Compound; Case; Functional; Remark; Electron-impact ionization rate coefficient (Maxwellian electrons, kT = 2 eV) [m³/s]; Electron-impact ionization rate coefficient (Maxwellian electrons, kT = 3 eV) [m³/s]; Electron-impact ionization rate coefficient (Maxwellian electrons, kT = 5 eV) [m³/s]; Electron-impact ionization rate coefficient (Maxwellian electrons, kT = 10 eV) [m³/s]
gaseous SiMe2(NMe2)2; name: bis(dimethylamino)dimethylsilane; binary-encounter-Bethe (BEB) theory on G0W0 levels//ωB97X-D3(BJ); not checked against measurements; 8.5e-16; 6.1e-15; 3.7e-14; 1.9e-13